compound  symmetry  case  method  formation energy [eV/atom]
Ba3MnO4  P-421c  -  r2SCAN+U  -2.54
hexagonal Sn₆Mg₂Na₄B₉N₉Se₁₆  P-6m2, #187  -  r2SCAN+rVV10  -1.01
trigonal Ta₆Li₅Se₁₂  P31m, #157  -  r2SCAN  -1.12
orthorhombic Ba₄Sb₂O  Pnma, #62  -  r2SCAN  -1.74
Ga38As33  P31m  no spin  r2SCAN+rVV10  -0.34
rhombohedral V₂Al₆ScBe₂CsO₁₈  R-3m, #166  -  r2SCAN  -3.08
orthorhombic SnRhCa  Pnma, #62  -  r2SCAN  -0.75
tetragonal MgKAs  P4/nmm, #129  -  HSE06+D3  -0.84